Simulation summary

Be₄MnSc (Cmmm)
functional: r2SCAN
formation enthalpy: -0.12 eV per atom

LuRbSe₂ (R-3m)
functional: r²SCAN+rVV10
formation enthalpy: -1.97 eV per atom

Sn₃Ca₅Sr (P3m1)
functional: PBE
formation enthalpy: -0.61 eV per atom

ordered Hg₀.₅Zn₀.₅Te (P-4m2)
functional: PBE
formation enthalpy: -0.31 eV per atom

Na₅VO₈S (Pc)
functional: r2SCAN
formation enthalpy: -2.15 eV per atom

Cr₃Rb₄Cl₁₀ (P-1)
functional: r²SCAN+U+rVV10
formation enthalpy: -1.79 eV per atom

AgKI₂ (I-42d)
functional: r²SCAN+rVV10
formation enthalpy: -0.93 eV per atom

Cu2HgSCl2 (C2/m)
functional: r²SCAN+rVV10
formation enthalpy: -0.53 eV per atom